First-principles data

According to HSE06, cubic K2SBr6 (Fm-3m, No. 225) (on the lattice of K2SCl6) has a calculated band gap of 1.76 eV. According to PET-OMAD-S (machine-learned potential), orthorhombic PtAl3 (Pmmn, No. 59) has a volume per atom of 15.5 Å³ per atom.